Q: What does r²SCAN shifted to the HSE06 gap give for Sr2TiO(AsO4)2 (Cc, monoclinic)?
A: The direct optical absorption onset E_onset at 1 μm⁻¹ is 4.82 eV, the calculated absorption onset relative to the band gap is 0.02 eV, the direct optical absorption onset E_onset at 10 μm⁻¹ is 5.20 eV, the 589 nm absorption coefficient due to k-conserving transitions is 0.00 per μm and the ideal solar cell efficiency for a 0.5 μm thick absorber with direct absorption only is 0.0 %.

Q: What does r²SCAN+rVV10 shifted to the HSE06 gap give for TaOBr2Cl (C2/m)?
A: The direct optical absorption onset E_onset at 1 μm⁻¹ is 3.48 eV, the calculated absorption onset relative to the band gap is 0.07 eV, the direct optical absorption onset E_onset at 10 μm⁻¹ is 3.84 eV, the 589 nm absorption coefficient due to k-conserving transitions is 0.00 per μm and the ideal solar cell efficiency for a 0.5 μm thick absorber with direct absorption only is 1.3 %.

Q: What does r²SCAN shifted to the HSE06 gap give for Na3Y2ScS6 (C2/m, monoclinic)?
A: The direct optical absorption onset E_onset at 1 μm⁻¹ is 3.92 eV, the calculated absorption onset relative to the band gap is 0.84 eV, the direct optical absorption onset E_onset at 10 μm⁻¹ is 4.01 eV, the 589 nm absorption coefficient due to k-conserving transitions is 0.00 per μm and the ideal solar cell efficiency for a 0.5 μm thick absorber with direct absorption only is 0.2 %.

Task: estimate the r²SCAN shifted to the HSE06 gap result for Sr2HgF6 (Immm, orthorhombic).
Answer: direct optical absorption onset E_onset at 1 μm⁻¹ 5.94 eV, calculated absorption onset relative to the band gap 0.90 eV, direct optical absorption onset E_onset at 10 μm⁻¹ 6.16 eV, 589 nm absorption coefficient due to k-conserving transitions 0.00 per μm and ideal solar cell efficiency for a 0.5 μm thick absorber with direct absorption only 0.0 %

Q: What does r²SCAN+rVV10 shifted to the HSE06 gap give for C16H20N4O4 (P-1)?
A: The direct optical absorption onset E_onset at 1 μm⁻¹ is 4.41 eV, the calculated absorption onset relative to the band gap is 0.04 eV, the direct optical absorption onset E_onset at 10 μm⁻¹ is 4.44 eV, the 589 nm absorption coefficient due to k-conserving transitions is 0.00 per μm and the ideal solar cell efficiency for a 0.5 μm thick absorber with direct absorption only is 0.0 %.

Q: What does r²SCAN shifted to the HSE06 gap+SOC give for FrBi(SeO4)2 (R-3, rhombohedral)?
A: The direct optical absorption onset E_onset at 1 μm⁻¹ is 4.38 eV, the calculated absorption onset relative to the band gap is 0.03 eV, the direct optical absorption onset E_onset at 10 μm⁻¹ is 4.53 eV, the 589 nm absorption coefficient due to k-conserving transitions is 0.00 per μm and the ideal solar cell efficiency for a 0.5 μm thick absorber with direct absorption only is 0.0 %.

Task: estimate the r²SCAN+rVV10 shifted to the HSE06 gap result for TiF4 (Pnma, orthorhombic).
Answer: direct optical absorption onset E_onset at 1 μm⁻¹ 6.93 eV, calculated absorption onset relative to the band gap 0.47 eV, direct optical absorption onset E_onset at 10 μm⁻¹ 7.04 eV, 589 nm absorption coefficient due to k-conserving transitions 0.00 per μm and ideal solar cell efficiency for a 0.5 μm thick absorber with direct absorption only 0.0 %

Q: What does r²SCAN+rVV10 shifted to the HSE06 gap give for C15H13IN2OS (P-1, triclinic)?
A: The direct optical absorption onset E_onset at 1 μm⁻¹ is 3.27 eV, the calculated absorption onset relative to the band gap is 0.21 eV, the direct optical absorption onset E_onset at 10 μm⁻¹ is 3.80 eV, the 589 nm absorption coefficient due to k-conserving transitions is 0.00 per μm and the ideal solar cell efficiency for a 0.5 μm thick absorber with direct absorption only is 2.3 %.

Q: What does r²SCAN shifted to the HSE06 gap give for YCmV2O8 (I-4m2, tetragonal)?
A: The direct optical absorption onset E_onset at 1 μm⁻¹ is 4.36 eV, the calculated absorption onset relative to the band gap is 0.32 eV, the direct optical absorption onset E_onset at 10 μm⁻¹ is 4.87 eV, the 589 nm absorption coefficient due to k-conserving transitions is 0.00 per μm and the ideal solar cell efficiency for a 0.5 μm thick absorber with direct absorption only is 0.0 %.

Task: estimate the r²SCAN shifted to the HSE06 gap+SOC result for Bi2OSF2 (Pmc21).
Answer: direct optical absorption onset E_onset at 1 μm⁻¹ 2.95 eV, calculated absorption onset relative to the band gap 0.09 eV, direct optical absorption onset E_onset at 10 μm⁻¹ 3.49 eV, 589 nm absorption coefficient due to k-conserving transitions 0.00 per μm and ideal solar cell efficiency for a 0.5 μm thick absorber with direct absorption only 5.0 %

Task: estimate the r²SCAN+rVV10 shifted to the HSE06 gap result for KMgInCl4 (P21/m, monoclinic).
Answer: direct optical absorption onset E_onset at 1 μm⁻¹ 4.86 eV, calculated absorption onset relative to the band gap 0.22 eV, direct optical absorption onset E_onset at 10 μm⁻¹ 4.90 eV, 589 nm absorption coefficient due to k-conserving transitions 0.00 per μm and ideal solar cell efficiency for a 0.5 μm thick absorber with direct absorption only 0.0 %

Q: What does r²SCAN+U shifted to the HSE06 gap give for Li4PbCoO6 (C2, monoclinic)?
A: The direct optical absorption onset E_onset at 1 μm⁻¹ is 3.10 eV, the calculated absorption onset relative to the band gap is 0.19 eV, the direct optical absorption onset E_onset at 10 μm⁻¹ is 3.29 eV, the 589 nm absorption coefficient due to k-conserving transitions is 0.00 per μm and the ideal solar cell efficiency for a 0.5 μm thick absorber with direct absorption only is 3.4 %.

Task: estimate the r²SCAN+rVV10 shifted to the HSE06 gap result for NaCdBr3 (R-3).
Answer: direct optical absorption onset E_onset at 1 μm⁻¹ 4.35 eV, calculated absorption onset relative to the band gap 0.16 eV, direct optical absorption onset E_onset at 10 μm⁻¹ 4.99 eV, 589 nm absorption coefficient due to k-conserving transitions 0.00 per μm and ideal solar cell efficiency for a 0.5 μm thick absorber with direct absorption only 0.0 %

Task: estimate the r²SCAN+rVV10 shifted to the HSE06 gap result for CsSrSbCl6 (P312).
Answer: direct optical absorption onset E_onset at 1 μm⁻¹ 4.40 eV, calculated absorption onset relative to the band gap 0.02 eV, direct optical absorption onset E_onset at 10 μm⁻¹ 4.48 eV, 589 nm absorption coefficient due to k-conserving transitions 0.00 per μm and ideal solar cell efficiency for a 0.5 μm thick absorber with direct absorption only 0.0 %

Task: estimate the r²SCAN+U shifted to the HSE06 gap result for CaMg14VO16 (Pmmm, orthorhombic).
Answer: direct optical absorption onset E_onset at 1 μm⁻¹ 4.87 eV, calculated absorption onset relative to the band gap 2.11 eV, direct optical absorption onset E_onset at 10 μm⁻¹ 5.12 eV, 589 nm absorption coefficient due to k-conserving transitions 0.00 per μm and ideal solar cell efficiency for a 0.5 μm thick absorber with direct absorption only 0.1 %

Q: What does r²SCAN+rVV10 shifted to the HSE06 gap give for KDy2Cl7 (P21/c, monoclinic) (remark: 4f levels left out)?
A: The direct optical absorption onset E_onset at 1 μm⁻¹ is 6.00 eV, the calculated absorption onset relative to the band gap is 0.15 eV, the direct optical absorption onset E_onset at 10 μm⁻¹ is 6.49 eV, the 589 nm absorption coefficient due to k-conserving transitions is 0.00 per μm and the ideal solar cell efficiency for a 0.5 μm thick absorber with direct absorption only is 0.0 %.

Q: What does r²SCAN+rVV10 shifted to the HSE06 gap give for C14H18N3OP (Cmc21, orthorhombic)?
A: The direct optical absorption onset E_onset at 1 μm⁻¹ is 4.48 eV, the calculated absorption onset relative to the band gap is 0.18 eV, the direct optical absorption onset E_onset at 10 μm⁻¹ is 4.69 eV, the 589 nm absorption coefficient due to k-conserving transitions is 0.00 per μm and the ideal solar cell efficiency for a 0.5 μm thick absorber with direct absorption only is 0.0 %.

Q: What does r²SCAN+rVV10 shifted to the HSE06 gap give for Cs3RbK2Cl6 (C2/m, monoclinic)?
A: The direct optical absorption onset E_onset at 1 μm⁻¹ is 6.35 eV, the calculated absorption onset relative to the band gap is 0.03 eV, the direct optical absorption onset E_onset at 10 μm⁻¹ is 6.90 eV, the 589 nm absorption coefficient due to k-conserving transitions is 0.00 per μm and the ideal solar cell efficiency for a 0.5 μm thick absorber with direct absorption only is 0.0 %.

Q: What does r²SCAN+rVV10 shifted to the HSE06 gap give for Rb2CdZnCl6 (R-3, rhombohedral)?
A: The direct optical absorption onset E_onset at 1 μm⁻¹ is 3.90 eV, the calculated absorption onset relative to the band gap is 0.56 eV, the direct optical absorption onset E_onset at 10 μm⁻¹ is 5.56 eV, the 589 nm absorption coefficient due to k-conserving transitions is 0.00 per μm and the ideal solar cell efficiency for a 0.5 μm thick absorber with direct absorption only is 0.2 %.

Task: estimate the r²SCAN+U shifted to the HSE06 gap result for Ca2CrO4 (Pna21, orthorhombic).
Answer: direct optical absorption onset E_onset at 1 μm⁻¹ 3.71 eV, calculated absorption onset relative to the band gap 0.24 eV, direct optical absorption onset E_onset at 10 μm⁻¹ 4.07 eV, 589 nm absorption coefficient due to k-conserving transitions 0.00 per μm and ideal solar cell efficiency for a 0.5 μm thick absorber with direct absorption only 0.5 %

Task: estimate the r²SCAN+U shifted to the HSE06 gap result for Na2CrH2F8 (C2/m, monoclinic).
Answer: direct optical absorption onset E_onset at 1 μm⁻¹ 5.04 eV, calculated absorption onset relative to the band gap 1.64 eV, direct optical absorption onset E_onset at 10 μm⁻¹ 5.17 eV, 589 nm absorption coefficient due to k-conserving transitions 0.00 per μm and ideal solar cell efficiency for a 0.5 μm thick absorber with direct absorption only 0.4 %

Task: estimate the r²SCAN shifted to the HSE06 gap result for Pb2SiO4 (P-1, triclinic).
Answer: direct optical absorption onset E_onset at 1 μm⁻¹ 4.12 eV, calculated absorption onset relative to the band gap 0.49 eV, direct optical absorption onset E_onset at 10 μm⁻¹ 4.35 eV, 589 nm absorption coefficient due to k-conserving transitions 0.00 per μm and ideal solar cell efficiency for a 0.5 μm thick absorber with direct absorption only 0.1 %

Task: estimate the r²SCAN+rVV10 shifted to the HSE06 gap result for Ba3SrCl8 (I4/mmm, tetragonal).
Answer: direct optical absorption onset E_onset at 1 μm⁻¹ 6.95 eV, calculated absorption onset relative to the band gap 0.34 eV, direct optical absorption onset E_onset at 10 μm⁻¹ 7.46 eV, 589 nm absorption coefficient due to k-conserving transitions 0.00 per μm and ideal solar cell efficiency for a 0.5 μm thick absorber with direct absorption only 0.0 %

Task: estimate the r²SCAN shifted to the HSE06 gap+SOC result for BiGaTeO6 (P312, trigonal).
Answer: direct optical absorption onset E_onset at 1 μm⁻¹ 3.16 eV, calculated absorption onset relative to the band gap 0.11 eV, direct optical absorption onset E_onset at 10 μm⁻¹ 3.81 eV, 589 nm absorption coefficient due to k-conserving transitions 0.00 per μm and ideal solar cell efficiency for a 0.5 μm thick absorber with direct absorption only 2.9 %

Q: What does r²SCAN shifted to the HSE06 gap give for YAlO3 (Imma)?
A: The direct optical absorption onset E_onset at 1 μm⁻¹ is 6.67 eV, the calculated absorption onset relative to the band gap is 0.66 eV, the direct optical absorption onset E_onset at 10 μm⁻¹ is 7.43 eV, the 589 nm absorption coefficient due to k-conserving transitions is 0.00 per μm and the ideal solar cell efficiency for a 0.5 μm thick absorber with direct absorption only is 0.0 %.

Q: What does r²SCAN+rVV10 shifted to the HSE06 gap give for C10H10Cl2N2S2Zn (C2/c, monoclinic)?
A: The direct optical absorption onset E_onset at 1 μm⁻¹ is 3.33 eV, the calculated absorption onset relative to the band gap is 0.03 eV, the direct optical absorption onset E_onset at 10 μm⁻¹ is 3.34 eV, the 589 nm absorption coefficient due to k-conserving transitions is 0.00 per μm and the ideal solar cell efficiency for a 0.5 μm thick absorber with direct absorption only is 2.1 %.

Task: estimate the r²SCAN+rVV10 shifted to the HSE06 gap result for KAc2US6 (R3, rhombohedral).
Answer: direct optical absorption onset E_onset at 1 μm⁻¹ 3.42 eV, calculated absorption onset relative to the band gap 0.61 eV, direct optical absorption onset E_onset at 10 μm⁻¹ 3.60 eV, 589 nm absorption coefficient due to k-conserving transitions 0.00 per μm and ideal solar cell efficiency for a 0.5 μm thick absorber with direct absorption only 2.6 %

Q: What does r²SCAN shifted to the HSE06 gap give for RbNa3(NO3)4 (R32, rhombohedral)?
A: The direct optical absorption onset E_onset at 1 μm⁻¹ is 5.65 eV, the calculated absorption onset relative to the band gap is 0.69 eV, the direct optical absorption onset E_onset at 10 μm⁻¹ is 6.52 eV, the 589 nm absorption coefficient due to k-conserving transitions is 0.00 per μm and the ideal solar cell efficiency for a 0.5 μm thick absorber with direct absorption only is 0.0 %.

Task: estimate the r²SCAN+U shifted to the HSE06 gap result for Ni3(SeO3)3·H2O (P-1, triclinic).
Answer: direct optical absorption onset E_onset at 1 μm⁻¹ 4.59 eV, calculated absorption onset relative to the band gap 0.04 eV, direct optical absorption onset E_onset at 10 μm⁻¹ 5.38 eV, 589 nm absorption coefficient due to k-conserving transitions 0.00 per μm and ideal solar cell efficiency for a 0.5 μm thick absorber with direct absorption only 0.0 %

Q: What does r²SCAN+U shifted to the HSE06 gap give for Lu2MnTiO6 (P21/c, monoclinic)?
A: The direct optical absorption onset E_onset at 1 μm⁻¹ is 3.17 eV, the calculated absorption onset relative to the band gap is 0.03 eV, the direct optical absorption onset E_onset at 10 μm⁻¹ is 3.45 eV, the 589 nm absorption coefficient due to k-conserving transitions is 0.00 per μm and the ideal solar cell efficiency for a 0.5 μm thick absorber with direct absorption only is 3.0 %.

Task: estimate the r²SCAN+U shifted to the HSE06 gap result for TlUV2O8 (P-3m1).
Answer: direct optical absorption onset E_onset at 1 μm⁻¹ 4.47 eV, calculated absorption onset relative to the band gap 1.11 eV, direct optical absorption onset E_onset at 10 μm⁻¹ 4.63 eV, 589 nm absorption coefficient due to k-conserving transitions 0.00 per μm and ideal solar cell efficiency for a 0.5 μm thick absorber with direct absorption only 0.0 %

Q: What does r²SCAN+rVV10 shifted to the HSE06 gap give for C4H7Cl3O (P21/c, monoclinic)?
A: The direct optical absorption onset E_onset at 1 μm⁻¹ is 6.82 eV, the calculated absorption onset relative to the band gap is 1.61 eV, the direct optical absorption onset E_onset at 10 μm⁻¹ is 7.38 eV, the 589 nm absorption coefficient due to k-conserving transitions is 0.00 per μm and the ideal solar cell efficiency for a 0.5 μm thick absorber with direct absorption only is 0.0 %.